Calculated properties

## two-step (AB) thermal ALD of Rh on single-crystal Rh(111), A = Rh(CH₂CHCH₂)(CO)₂, B = H₂O, doses: 10 Pa for 2 s then 100 Pa for 10 s, with 5 s purges
a mean-field microkinetic model on rev-vdW-DF2 (worse than guessing on published processes) results
remark: this model missed its lab check; the model has no sink for the precursor's carbon, so any that stays limits growth; no growth of Rh, with solid C favoured; that may be false, as this functional puts deposition too far uphill
net areal density of Rh atoms added per cycle at 200 °C: 0.056 atoms/nm²